Computed values

| formula | symmetry | case | method | result |
|---|---|---|---|---|
| TiSiAs | P4/nmm | - | DFT-PBEsol | phonon-limited resistivity at 300 K along the best direction 14.47 μΩ cm; ratio of the highest to the lowest resistivity by direction 4.38; resistivity at 300 K of a square wire 8 nm wide 29.6 μΩ cm |
| sodium arsenide | P6₃/mmc | temperature: 300 | PET-OMAD, anharmonic (SCPH) (on a structure that the potential relaxed and DFT didn't) | lowest static frequency in the superlattice at 300 K by SCPH in a learned potential -24 cm⁻¹; static frequency of the softest mode that doubles the cell at 300 K by SCPH in a learned potential 36 cm⁻¹; anharmonicity σ at 300 K by SCPH in a learned potential 0.34 |
| LiAsP₂O₇ | P2₁ | - | at 0 K, r2SCAN | largest clamped Pockels coefficient r 10.36 pm/V; clamped n³r in the best direction 46.6 pm/V; largest clamped n³r over the permittivity along the field 6.69 pm/V |
| InTaS₂ | P-6m2 | - | DFT-r2SCAN | volume 21 Å³ per atom |
| Dion–Jacobson layered perovskite RbBiNb₂O₇ | - | - | HSE06, of the electrons alone, at long wavelengths | birefringence 0.184; refractive index 2.021 |
| BaAl₂F₈ | I-42m | - | DFT-r2SCAN | magnetic moment 0.0 μB per atom |
| HgCd2Br6 | C2/m | - | r2SCAN+rVV10 with independent particles and HSE06's gap | electronic permittivity by independent particles 4.26; Abbe number 19.3; spread of the onset of absorption between polarisations 0.16 eV; limiting solar efficiency of a film 500 nm thick 0.9 %; absorption coefficient at 589 nm 0.00 per μm |
| Y₂HgS₄ | Fd-3m | temperature: 300 | Boltzmann equation in r2SCAN | mean lattice thermal conductivity in r2SCAN at 300 K 1.7 W/(m K) |